Calculated properties

Sr6Se2Te3S [Cm]; HSE06 hybrid DFT; directionally averaged hole effective mass (harmonic mean): 0.454 m₀; energy of mixing ΔE_mix (reference states: Sr3SeTe2 and Sr3SeS2, both in space group P-3m1): 19.73 meV/atom
Na3Ba3SbBi2 [P-62m, #189]; BEEF-vdW; directionally averaged hole effective mass (harmonic mean): 0.197 m₀
MgCdHgZnS4 [I-4, #82]; SOGGA; directionally averaged hole effective mass (harmonic mean): 0.425 m₀; shear modulus (VRH average): 19.87 GPa; E_Hill: 54.14 GPa; Γ-point frequency of the computational cell's topmost phonon branch: 355.0 cm-1; ν_H: 0.362; polycrystalline longitudinal elastic wave velocity v_l: 4.346 km s⁻¹
Ga2BN2As [Imm2, #44]; MVS (remark: doubtful); directionally averaged hole effective mass (harmonic mean): 0.368 m₀
strontium pyrotantalate [C2/m, #12]; r2SCAN+D3(BJ) (remark: doubtful); directionally averaged hole effective mass (harmonic mean): 1.740 m₀
BaSrAg4Sn2S4Se4 [P2, #3]; SCAN+rVV10; directionally averaged hole effective mass (harmonic mean): 0.406 m₀
RbKN6 [I422, #97]; v2-sregTM (remark: doubtful); directionally averaged hole effective mass (harmonic mean): 1.804 m₀
TiCl2 [R3m], sheet, 4 layers; DFT-LDA; directionally averaged hole effective mass (harmonic mean): 0.616 m₀
HfMoO5 [C2/c, #15]; GGA-PBEsol (remark: doubtful: it relaxed to a cell whose proportions differ from the given one's by over 8%); directionally averaged hole effective mass (harmonic mean): 0.622 m₀; shear modulus (VRH average): 22.59 GPa; E_Hill: 56.86 GPa; Γ-point frequency of the computational cell's topmost phonon branch: 966.5 cm-1; ν_H: 0.258; polycrystalline longitudinal elastic wave velocity v_l: 3.748 km s⁻¹
Cs2HfBr5I [I4mm]; DFT-LDA; directionally averaged hole effective mass (harmonic mean): 0.906 m₀
Pb3SSe2 [P21/m]; r2SCAN meta-GGA (remark: doubtful); directionally averaged hole effective mass (harmonic mean): 0.141 m₀
PbSn3S4 [Pm]; rev-vdW-DF2; directionally averaged hole effective mass (harmonic mean): 0.173 m₀
ScAgHfS4 [Imma, #74]; MGGAC; directionally averaged hole effective mass (harmonic mean): 0.464 m₀
Sn3GeSe4S4 [P1, #1]; DFT-LDA; directionally averaged hole effective mass (harmonic mean): 0.553 m₀
Mg3Zn5O8 [Pm]; mBJ; directionally averaged hole effective mass (harmonic mean): 1.305 m₀
TiSnPtS6 [R3, #146]; r2SCAN+D3(BJ); directionally averaged hole effective mass (harmonic mean): 1.039 m₀
LaHCl2 [R3m, #160]; rVV10 (remark: doubtful); directionally averaged hole effective mass (harmonic mean): 1.801 m₀
Ba3SrTa2O9 [P-3m1, #164]; vdW-DF-C09 (remark: doubtful: the result may have an error that comes from the set-up or the analysis); directionally averaged hole effective mass (harmonic mean): 1.556 m₀
In4TeSe2S [Pm, #6]; r2SCAN meta-GGA; directionally averaged hole effective mass (harmonic mean): 0.252 m₀
Ba3SrO4 [Cmmm, #65]; r2SCAN meta-GGA; directionally averaged hole effective mass (harmonic mean): 0.978 m₀; shear modulus (VRH average): 41.05 GPa; E_Hill: 105.0 GPa; ν_H: 0.279; polycrystalline longitudinal elastic wave velocity v_l: 4.815 km s⁻¹; aggregate shear-wave velocity V_S: 2.667 km s⁻¹
Cd3Zn2S3Te2 [Cm, #8]; GGA-PBEsol (remark: doubtful); directionally averaged hole effective mass (harmonic mean): 0.208 m₀
CsRbPtBi2 [Cmcm, #63]; vdW-DF-C09 (remark: doubtful); directionally averaged hole effective mass (harmonic mean): 0.938 m₀
InGaSTe [R3m, #160]; r2SCAN+D3(BJ)-ATM+SOC; directionally averaged hole effective mass (harmonic mean): 0.304 m₀
Al2Se5 [C2/m, #12]; rVV10; directionally averaged hole effective mass (harmonic mean): 0.816 m₀; shear modulus (VRH average): 13.73 GPa; E_Hill: 34.41 GPa; ν_H: 0.253